We ran HSE06 on an N vacancy near the interface of Si2N2O on Si(001) (1.7 Å into the amorphous Si2N2O from interface 2, at a site bonded to 3 Si) (remark: one site in one model; this method missed its lab check; includes rebonding) and found that its configuration-coordinate difference ΔQ between the 0 and -1 charge states is 9.1 amu^½ Å.
We ran r2SCAN+rVV10 on a free-standing HfO₂ slab (parent phase: polar orthorhombic Pca21, orientation: (111), cation layers: 2) (bulk P ∥ c, clean slab) (remark: the same calculation in HSE06 missed its lab check; the k-mesh can miss a band edge) and found that its ionisation energy from the bulk band edge (polarisation's positive face) is 6.92 eV and its ionisation energy from the bulk band edge (polarisation's negative face) is 7.74 eV.
When the reaction Si3H8(g) + H* → SiH3* + Si2H6(g) (exchange with a surface group; the molecule's Si atom gives one of its own H atoms to the leaving group, and takes the surface's) at a surface Si atom that is rebonded to a step on Si(001)-(2×1):H with rebonded SB steps (4.73 nm² slab cell) is calculated with ωB97M-V//r2SCAN+rVV10 with a CCSD(T) cluster correction (remark: not checked against measurements; a lower path may exist), the forward reaction barrier from the adsorbed state is 2.05 eV, the apparent barrier referenced to separated reactants is 1.45 eV, the E_b,rev referenced to the adsorbed products is 2.15 eV and the E_a,overall incl. desorption (largest energy increase from any state to a later one) is 2.05 eV.
When the pre-reaction complex of the gas-phase oxidative addition Pt(CH₃)₂ + NH₃ → PtH(CH₃)₂(NH₂) (spin multiplicity 1) is calculated with r2SCAN-D4//ωB97X-D3(BJ) (remark: not checked against measurements), the ΔH(298 K) relative to separated reactants is -88.9 kJ/mol.
We ran B2GP-PLYP-D3(BJ)//ωB97X-D3(BJ) on the gas-phase dissociative ionization e⁻ + nOctSH → CH3CH2CH2CH2CH2CH2CH2CH2S + H⁺ + 2 e⁻ (parent molecule: 1-octanethiol) (remark: not checked against measurements) and found that its thermochemical threshold E_th(0 K) is 17.13 eV.
We ran r2SCAN on shear displacement of 1/3[2-1-10] across the (0001) slip plane in Re (P6₃/mmc) (remark: not checked against measurements) and found that its unstable stacking-fault energy, relaxed only along the normal is 1575 mJ/m², its normalized displacement at the GSFE curve maximum, with atoms relaxed only normal to the fault plane is 0.5 and its peak restoring shear stress from the GSFE curve, normal-only relaxation is 17.48 GPa.
When a surface Mo atom (bonded to O and 10 Mo, and to 2 C of the adsorbate; 1.1 Å below the adsorbate-free surface's top heavy atom) beside intact adsorbed C2H4 on half-monolayer (2×1) phase of O in triply coordinated sites on Mo(110) (θ = 0.89 nm⁻²) is calculated with r2SCAN ΔSCF on r2SCAN+rVV10 geometries (remark: a bond of the surface opens), the Mo 3d5/2 binding energy (referenced to the Fermi level, calibrated to one measured line) is 228.06 eV, the Mo 3d5/2 CLS relative to the substrate component is 0.17 eV, the Mo 3d5/2 initial-state shift vs. the substrate line is 0.25 eV and the final-state component of the Mo 3d5/2 CLS (referenced to the substrate line) is -0.08 eV.
We ran LDA on r2SCAN geometries on shear displacement of 1/2[1-10] across the (111) slip plane in Ir₃Ta (Pm-3m) (interplanar spacing 2.25 Å at the slip plane) (remark: not checked against measurements) and found that its unstable stacking-fault energy, relaxed only along the normal is 1888 mJ/m² and its generalized stacking fault energy (GSFE) at the end of the slip path, relaxed only normal to the fault plane is 889 mJ/m².
We ran HSE06 on zinc- and tin-codoped wurtzite GaN, with 8.33% and 8.33% of cation sites occupied, respectively (fully relaxed Ga₄₀Zn₄Sn₄N₄₈ supercell, one special quasi-random structure) (remark: not checked against measurements) and found that its √(C_33^D/ρ) is 7.74 km/s.
We ran transition-state theory on optB88-vdW//r2SCAN+rVV10 on the reaction Ru(dmbd)(CO)3 → Ru(CO)3* + dmbd* (Ru(dmbd)(CO)3 = tricarbonyl(2,3-dimethylbutadiene)ruthenium) at a full inhibitor layer of butylphosphonic acid (bound by BuPO3H2 → PC4H10O3* + ½ H2; 5.4 per nm²), less one molecule per cell, on clean Cu(111) (1.48 nm² supercell, gas pressure 10 Pa) (remark: not checked against measurements; a surface atom is drawn up, over an unknown barrier; from a constrained structure, not a true saddle; the inhibitors move aside, over an unknown barrier; the reference layer relaxed to a lower form; with estimated vibrations) and found that its log10 of the rate constant from the adsorbed state in s⁻¹ at 250 °C is -21.4.
We ran HSE06 on K in an interstitial position in molybdite (MoO₃) and found that its d_min(K–O), q = +1 is 2.24 angstrom and its d_min(K–O), q = 0 is 2.28 angstrom.
When a Zn atom (bonded to 4 O at 1.92 to 2.20 Å) in amorphous InGaZnO4 of low density (5.24 g/cm³) (defect-free, quenched sample 8) is calculated with HSE06 on r2SCAN geometries (remark: such values missed their lab check; a learned potential made the glass), the C_Q (e²qQ/h) of ⁶⁷Zn is 38.5 MHz.
When an antiparallel bilayer of SnS2 with its upper layer shifted 5/12 of the cell's long diagonal from AbC CbA stacking (at -2% biaxial strain, sites lettered from the bottom, anions in capitals, AbC AcB is at 1/3) is calculated with r2SCAN+rVV10 (remark: not checked against measurements), the energy referenced to the AbC AcB stacking order is 8.27 meV per unit cell, the vertical distance between the nearest atomic planes of adjacent layers is 3.175 angstrom and the electrostatic potential of the top vacuum region relative to the bottom one is 0.9 mV.
We ran LC-ωPBE-D3(BJ)/SMD//B3LYP-D4 on Si-O bond breaking (Al silicate cluster: Si(OH)₃-OAl(OH)₂(H₂O), etchant: HF + H₃O⁺, solvent: water) (3 more waters included explicitly, 1 mol dm⁻³ etchant with its components already associated, proceeds associatively) (remark: this method missed its lab check; the metal has fewer neighbors than in many solids, so may react far more easily than its film; the metal may hold too few waters; forms with a further bridge, which can be much lower, were left out) and found that its activation free energy at 25 °C (largest rise from the reactants or any earlier minimum) is 58.5 kJ/mol and its decadic logarithm of the Eyring–Polanyi rate per bond in s⁻¹ at 25 °C with the pre-formed etchant complex at 1 mol dm⁻³ is 2.5.
We ran ωB97M-V//ωB97X-D3(BJ) on gaseous AsO(OH)2 (name: dihydroxooxoarsenic) (remark: spin-contaminated) and found that its O 2p character of the vertically ionized orbital is 72 %, its As 4s character of the vertically ionized orbital is 13 %, its As 4p character of the vertically ionized orbital is 10 % and its hole-orbital RMS radius (vertical ionisation) is 1.6 angstrom.
We ran r2SCAN+rVV10//rev-vdW-DF2 on cyclo[C(CHCH)CCHCHCH]_ad + O_ad → cyclo[C(CHC)CCHCHCH]_ad + OH_ad on the (211) surface of Rh (remark: not checked against measurements; the slab's lower magnetic state isn't used) and found that its ΔE of reaction with adsorbates at infinite separation is -0.29 eV.